Simulation summary

low-density non-crystalline InGaZnO₄ (mass density 5.24 g/cm³), O atom (bonded to 2 Ga and 1 Zn; 2.16 Å from the defect) at interstitial H (charge +1; as a hydroxyl; nearest metals Ga at 2.4 Å, Ga at 2.5 Å, Ga at 2.5 Å, Ga at 2.6 Å and Zn at 2.8 Å) by LAK on r²SCAN geometries (remark: such values missed their lab check; a learned potential made the glass) => ¹⁷O quadrupole coupling C_Q (eQV_zz/h) 4.50 MHz
rhombohedral Lu₃Pd₄ (R3̄), r2SCAN structure by PBEsol + Boltzmann transport with a constant mean free path (remark: not checked against measurements) => orbital magnetoresistance with the field perpendicular to the current (three-axis average, field × mean free path = 100 T nm) 2.7 %, orbital magnetoresistance with the field perpendicular to the current (three-axis average, field × mean free path = 1000 T nm) 57 %, longitudinal orbital MR ratio [ρ(B) − ρ(0)]/ρ(0) at Bℓ = 100 T nm, three-axis mean 1.3 %, longitudinal orbital MR ratio [ρ(B) − ρ(0)]/ρ(0) at Bℓ = 1000 T nm, three-axis mean 26 %